Computed values

Within r2SCAN meta-GGA, a neutral vacant titanium site (site 1 of 2) in C4 Mo1 Nb1 Ti6 [No. 160] (24 atoms per supercell, pure elements as reference) is found to have a defect formation enthalpy ΔH_f of 4.17 eV.
A (1 0 0)-oriented surface of Cu1 F6 Ni1 Sr1 [No. 5] (film thickness 8.1 Å) was studied in HISS, where its ionisation energy equals 9.35 eV.